## Sc₄InYN₆ (space group No. 12)
PET-OMat-S (machine-learned potential) results
formation energy: -1.53 eV/atom

## WSi (space group No. 129)
PET-OMAD-S (machine-learned potential) results
bulk modulus: 233 GPa